Calculated properties

Within r2SCAN+rVV10, C8H2Ni2O6 (space group R3m) is found to have an electron density of states mass of 16 m_e, an effective density of conduction states at 300 K of 1.7e+21 per cm³, a distance to the next conduction band of its spin of 0.00 eV, a hole mass of 21 m_e, a hole density of states mass of 12 m_e and an effective density of valence states at 300 K of 1.1e+21 per cm³. Within r2SCAN+rVV10, triclinic C18H13NO2 (space group #2) is found to have an electron density of states mass of 9.6 m_e, an effective density of conduction states at 300 K of 7.4e+20 per cm³, a distance to the next conduction band of 0.33 eV, a hole mass of 6.1 m_e, a hole density of states mass of 4.5 m_e and an effective density of valence states at 300 K of 2.4e+20 per cm³.